Calculated properties

| formula | space group | system | functional | theoretical bandgap energy [eV] |
|---|---|---|---|---|
| ordered In0.5Ga0.5Se | P3m1 | - | HSE06+D3 | 1.35 |
| HfSi | Fm-3m | - | DFT-HSE06 | 0.00 |
| Ba2SrCdTe4 | Imma | 62% unlike-species pairs, Imma ordering | M06-2X | 3.90 |
| LuHBrI | P3m1 | - | r2SCAN+D3(BJ) | 3.50 |